Computed values

## orthorhombic silver bismuth indium sulfide (Ag2BiInS4) [Pmn21, no. 31], substitutional chlorine on the sulfur site (site 2 of 3), 12.5% Cl-doped
HSE06 results
computed max. energy gap near E_F: 1.432 eV
computed HOMO-LUMO gap: 0.000 eV

## orthorhombic Cu2FeGeSe4 [Fmm2, no. 42]
PBEsol results
density of states N(E) averaged over approximately E_F ± 0.4 eV: 0.391 states/eV per atom
highest spin moment of any atom: 2.969 μB

## tetragonal Nb-W-Zn compound Nb6WZn [I4/mmm, no. 139], substitutional gallium on the zinc site, 1-in-4 replacement
HSE06 results
remark: doubtful: it includes the strain energy of another functional's geometry
substitutional energy: -0.83 eV

## FrRbMnF6 [F-43m], (110) surface, 9.4 Å film
HSE06 results
computed band gap E_g: 5.47 eV

## Ru2NiAl3 [P4/mmm], (101) surface, 8.4 Å film
r2SCAN+rVV10 results
density of states N(E) averaged over approximately E_F ± 0.2 eV: 0.602 states/eV per atom

## hexagonal Mg-Fe-Ga compound Mg2FeGa3 [P63/mmc, no. 194], (10-10) facet, slab thickness = 4.5 Å
LDA results
density of states N(E) averaged over approximately E_F ± 0.2 eV: 0.667 states/eV per atom
highest spin moment of any atom: 1.884 μB

## orthorhombic calcium copper oxide (CaCu2O3) [Pmmn, no. 59], substitutional antimony on the copper site, 1-in-16 replacement
SOGGA results
density of states N(E) averaged over approximately E_F ± 0.4 eV: 0.319 states/eV per atom

## monoclinic titanium zinc antimonide (Ti8ZnSb2) [C2/m, no. 12], (110) facet, slab thickness = 7.8 Å
PBEsol results
workfunction: 3.87 eV

## In5GaP6 [C2], (100) surface, 12.3 Å film
HISS results
computed band gap E_g: 2.22 eV

## trigonal Zr-Pt-Pd-Zn compound Zr3PtPd2Zn3 [P31m, no. 157], substitutional silver on the palladium site, 1-in-6 replacement
HSE06 results
remark: doubtful: it includes the strain energy of another functional's geometry
substitutional energy: 1.77 eV

## LaPdGaN [P4/nmm], neutral Ga vacancy, 32-atom cell
r2SCAN+D3(BJ)-ATM results
density of states N(E) averaged over approximately E_F ± 0.4 eV: 0.300 states/eV per atom

## rhombohedral Co-Ni-Sn compound CoNi2Sn4 [R-3m, no. 166], substitutional aluminum on the nickel site, 25% Al-doped
r²SCAN results
unit-cell edge length a: 4.169 angstrom
c-axis lattice parameter: 26.50 angstrom
average distance from the impurity site to the 8 nearest atoms: 2.843 angstrom
change in cell volume per atom: 4.667 %